Simulation summary

[PBEsol ΔSCF on r²SCAN+rVV10 geometries] bare Cu(100), surface Cu atom (bonded to 8 Cu, and to O of the adsorbate; 0.1 Å above the adsorbate-free surface's top heavy atom; one of 2 alike) beside intact adsorbed iPrOH, coverage 0.99 per nm²: core-level Cu 2p3/2 binding energy (from the Fermi level, calibrated to one measured line) = 932.40 eV, core-level Cu 2p3/2 binding-energy shift (relative to the substrate's own line) = -0.42 eV
[HSE06 ΔSCF on r²SCAN+rVV10 geometries] clean Cu2O(111) slab, surface Cu atom (bonded to 2 O, and to Si of the adsorbate; 0.3 Å below the adsorbate-free surface's top heavy atom) beside reacted Si2H6 (split into SiH3 (on Cu and O) and SiH3 (on Cu)), coverage 0.81 × 10¹⁴ cm⁻² (remark: its lab check passed, but had no case like this; another termination may be more stable; the surface is metastable, as it has a lower form; includes a rearrangement of the slab; its calibration, in a metal, may not carry over; other products may be lower; less sure for a transition metal in a compound): core-level Cu 2p3/2 binding energy (from the vacuum level of the adsorbate-free surface, calibrated to one measured line) = 937.83 eV